At the DFT-r2SCAN level, CsKC₄N₆ (space group C2/c) shows an average net Bader charge per Cs atom of 0.91 e, an average net Bader charge per K atom of 0.89 e, an average net Bader charge per C atom of 1.73 e and an average net Bader charge per N atom of -1.45 e.

At the DFT-r2SCAN level, Mg5Ag2In (space group I4/mcm) shows an average net Bader charge per Mg atom of 1.40 e, an average net Bader charge per Ag atom of -2.18 e and an average net Bader charge per In atom of -2.66 e.